First-principles data

1. amorphous Al2O3 with 7.2 OH per nm², reaction SiH3Cl → SiH3* + Cl* (with one of the surface's OH pulled off it and onto the Si in the product's settled form, so that the unit has no bond to the surface), 1.11 nm² cell: rev-vdW-DF2//r2SCAN+rVV10 (remark: r2SCAN+rVV10 missed its lab check on barriers; a lower path may exist; one patch of a glass that a learned potential made; the slab has a lower form) energy of the transition state with respect to the separated reactants 0.30 eV
2. clean (0001) facet of Ru, reaction Ru(acac)3 → C15H20O6Ru* + H* (by C-H scission; Ru(acac)3 = tris(acetylacetonato)ruthenium) at a full inhibitor layer of butanethiol (bound by BuSH → C4H9S* + ½ H2; 5.7 per nm²), A = 1.57 nm² per cell: rev-vdW-DF2//r2SCAN+rVV10 (remark: not checked against measurements; a surface atom is drawn up, over an unknown barrier; from a constrained structure, not a true saddle) energy of the transition state with respect to the separated reactants 3.71 eV, activation barrier from the adsorbed state 4.41 eV, ΔETS = ETS(with inhibitor) − ETS(without inhibitor), best site on each surface 6.61 eV
3. amorphous SiO2 with 4.1 OH per nm², reaction O-[C3H9Si]* + Ni(dmap)2 → O-Ni(dmap)* + [C3H9Si]dmap (Ni(dmap)2 = bis(1-dimethylamino-2-propoxo)nickel) at a full inhibitor layer of (dimethylamino)trimethylsilane (bound by SiMe3(NMe2) + H* → SiC3H9* + C2H7N; 2.8 per nm²), less one molecule per cell,, 1.45 nm² cell: optB88-vdW//r2SCAN+rVV10 (remark: not checked against measurements; one patch of a glass that a learned potential made; the slab has a lower form) energy of the transition state with respect to the separated reactants 1.68 eV, activation barrier from the adsorbed state 2.89 eV, reaction energy from the separated reactants to the separated products 1.62 eV
4. amorphous HfO2 surface with an OH density of 6.7 nm⁻², reaction [C2H4S2]H* + Hf(NMe2)4 → [C2H4S2]Hf(NMe2)3* + HNMe2 (Hf(NMe2)4 = tetrakis(dimethylamido)hafnium) at a full inhibitor layer of 1,2-ethanedithiol (bound by ethanedithiol + OH* → C2H5S2* + H2O; 3.3 per nm²), less one molecule per cell,, A = 1.19 nm² per cell: optB88-vdW//r2SCAN+rVV10 (remark: not checked against measurements; one patch of a glass that a learned potential made) energy of the transition state with respect to the separated reactants -1.00 eV, reaction energy before product desorption, relative to the separated reactants -1.68 eV, reaction energy from the separated reactants to the separated products -0.93 eV
5. amorphous Si3N4 with 4.3 NH2 and 4.3 NH per nm², reaction N-H* + Mn(EtCp)2 → N-Mn(EtCp)* + EtCpH (Mn(EtCp)2 = bis(ethylcyclopentadienyl)manganese), 1.16 nm² cell: ωB97M-V//r2SCAN+rVV10 (remark: r2SCAN+rVV10 missed its lab check on barriers; its edge-sharing tetrahedra may be unusually reactive; one patch of a glass that a learned potential made; the gas's spin state is unsure; the slab has a lower form) energy of the transition state with respect to the separated reactants -0.37 eV
6. bare Cu(111), reaction CoCp(CO)2 → Co(C5H5)(CO)* + CO* (CoCp(CO)2 = dicarbonyl(cyclopentadienyl)cobalt) at a full inhibitor layer of acetic acid (bound by AcOH → C2H3O2* + ½ H2; 6.7 per nm²), less one molecule per cell,, 1.48 nm² cell: optB88-vdW//r2SCAN+rVV10 (remark: not checked against measurements; the inhibitors move aside, over an unknown barrier) energy of the transition state with respect to the separated reactants 1.14 eV, activation barrier from the adsorbed state 1.92 eV, ΔETS = ETS(with inhibitor) − ETS(without inhibitor), best site on each surface 1.77 eV, reaction energy before product desorption, relative to the separated reactants 0.77 eV
7. amorphous MoO3 slab with a surface OH density of 4.1 per nm², modeling the native oxide on molybdenum, reaction Ru(EtCp)2 → C14H17Ru* + H* (by C-H scission; Ru(EtCp)2 = bis(ethylcyclopentadienyl)ruthenium) at a full inhibitor layer of pyridine (bound by pyridine → C5H4N* + H*; 2.0 per nm²), A = 1.46 nm² per cell: HSE06-D3(BJ)//r2SCAN+rVV10 (remark: not checked against measurements; a higher saddle may lie on the way; a structure isn't fully relaxed; from a constrained structure, not a true saddle; its electronic state is in doubt; one patch of a glass that a learned potential made) energy of the transition state with respect to the separated reactants 2.64 eV, activation barrier from the adsorbed state 3.53 eV, ΔETS = ETS(with inhibitor) − ETS(without inhibitor), best site on each surface 2.65 eV
8. bare TiN(100), reaction Ru(EtCp)2 → C14H17Ru* + H* (by C-H scission, on the surface's metal atoms; Ru(EtCp)2 = bis(ethylcyclopentadienyl)ruthenium) at a full inhibitor layer of 1-octanethiol (bound by OctSH → C8H17S* + ½ H2; 5.6 per nm²), less one molecule per cell,, 1.78 nm² cell: r2SCAN+rVV10 (remark: not checked against measurements; from a constrained structure, not a true saddle; the reference layer relaxed to a lower form) energy of the transition state with respect to the separated reactants 2.47 eV, activation barrier from the adsorbed state 3.04 eV, ΔETS = ETS(with inhibitor) − ETS(without inhibitor), best site on each surface 2.14 eV
9. hydroxylated wurtzite ZnO(0001), with 5.6 bridging OH per nm², reaction [C6H6N]* + MoO2Cl2 → Cl* + [C6H6N]MoO2Cl at a full inhibitor layer of aniline (bound by aniline + OH* → C6H6N* + H2O; 4.9 per nm²), less one molecule per cell,, 1.44 nm² cell: optB88-vdW//r2SCAN+rVV10 (remark: not checked against measurements; an unconfirmed saddle; the polar slab has an unscreened field) energy of the transition state with respect to the separated reactants -0.47 eV, activation barrier from the adsorbed state 0.10 eV
10. bare NiAl(110), reaction [C4H9S]* + Hf(NMe2)4 → NMe2* + [C4H9S]Hf(NMe2)3 (Hf(NMe2)4 = tetrakis(dimethylamido)hafnium) at a full inhibitor layer of butanethiol (bound by BuSH → C4H9S* + ½ H2; 6.5 per nm²), 0.92 nm² cell: r2SCAN+rVV10 (remark: not checked against measurements; a higher saddle may lie on the way; a surface atom is drawn up, over an unknown barrier; an inhibitor lifts off the surface, over an unknown barrier; from a constrained structure, not a true saddle; includes a rearrangement of the surface; the products lie above the transition state; the top may be a constrained point on the way into the layer) energy of the transition state with respect to the separated reactants 2.09 eV
11. bare W(110), reaction [C2H3O2]* + WF6 → F* + [C2H3O2]WF5* at a full inhibitor layer of acetic acid (bound by AcOH → C2H3O2* + ½ H2; 7.4 per nm²), 1.48 nm² cell: optB88-vdW//r2SCAN+rVV10 (remark: not checked against measurements; a higher saddle may lie on the way; its electronic state is in doubt) energy of the transition state with respect to the separated reactants 2.33 eV
12. bare CoSi2(111), ending in a Si-Co-Si trilayer, reaction Ru(tmm)(CO)3 → Ru(tmm)(CO)2* + CO* (Ru(tmm)(CO)3 = tricarbonyl(trimethylenemethane)ruthenium) at a full inhibitor layer of (dimethylamino)trimethylsilane (bound by SiMe3(NMe2) → SiC5H14N* + H*; 2.7 per nm²), less one molecule per cell,, 1.10 nm² cell: optB88-vdW//r2SCAN+rVV10 (remark: not checked against measurements; the top may be a constrained point on the way into the layer) energy of the transition state with respect to the separated reactants 0.43 eV, ΔETS = ETS(with inhibitor) − ETS(without inhibitor), best site on each surface 1.83 eV
13. bare cubic TaN(100), distorted, reaction Ru(EtCp)(NC4H4) → Ru(EtCp)* + NC4H4* (Ru(EtCp)(NC4H4) = (ethylcyclopentadienyl)(pyrrolyl)ruthenium), 1.54 nm² cell: RPBE//r2SCAN+rVV10 (remark: r2SCAN+rVV10 missed its lab check on barriers; a higher saddle may lie on the way; a structure isn't fully relaxed; its electronic state is in doubt; the ideal slab's distortion is peculiar to this cell) energy of the transition state with respect to the separated reactants -0.37 eV
14. clean (111) facet of Rh, reaction [C6H6N]* + HfCl4 → Cl* + [C6H6N]HfCl3 at a full inhibitor layer of aniline (bound by aniline → C6H6N* + ½ H2; 3.0 per nm²), A = 0.99 nm² per cell: optB88-vdW//r2SCAN+rVV10 (remark: not checked against measurements; from a constrained structure, not a true saddle; its electronic state is in doubt; r2SCAN+rVV10's magnetism here may be an artefact) energy of the transition state with respect to the separated reactants -0.81 eV, activation barrier from the adsorbed state 0.43 eV
15. amorphous WO3 with 4.1 OH/nm² (model of the native oxide on W), reaction O-H* + Hf(NMe2)4 → O-Hf(NMe2)3* + HNMe2 (Hf(NMe2)4 = tetrakis(dimethylamido)hafnium) at a full inhibitor layer of butylphosphonic acid (bound by BuPO3H2 + OH* → PC4H10O3* + H2O; 1.4 per nm²), less one molecule per cell,, A = 1.46 nm² per cell: rev-vdW-DF2//r2SCAN+rVV10 (remark: not checked against measurements; from a constrained structure, not a true saddle; may be too low, as electrons probably enter the slab's coarsely sampled conduction band; one patch of a glass that a learned potential made; the true top may be higher) energy of the transition state with respect to the separated reactants -0.64 eV, ΔETS = ETS(with inhibitor) − ETS(without inhibitor), best site on each surface 0.46 eV
16. bare C54-TiSi2(001) slab, reaction Ru(C6H6)(chd) → C12H13Ru* + H* (by C-H scission; Ru(C6H6)(chd) = (benzene)(1,3-cyclohexadiene)ruthenium), A = 1.57 nm² per cell: r2SCAN+rVV10 (remark: this method missed its lab check on barriers; a higher saddle may lie on the way; the slab has a lower form) energy of the transition state with respect to the separated reactants -2.54 eV